Simulation summary

Compound	Symmetry	Theory	Result
RbNd2CuS4	#63	r2SCAN	band centre from the valence band top (filled shells, S 3p) -2.70 eV
Y2Te2Se	#72	r2SCAN+rVV10	band centre from the valence band top (filled shells, Se 4p) -3.02 eV
K3NaTh2Se6	#12	r2SCAN+rVV10	band centre from the valence band top (filled shells, Se 4p) -1.39 eV
Rb3PaSn2Te6	#12	r2SCAN+rVV10	band centre from the valence band top (filled shells, Sn 5s) -5.51 eV; electrons per atom (filled shells, Sn 5p) 1.8; electrons per atom (filled shells, Te 5s) 1.7; band centre from the valence band top (filled shells, Te 5s) -10.44 eV; electrons per atom (filled shells, Te 5p) 4.6; band centre from the valence band top (filled shells, Te 5p) -1.90 eV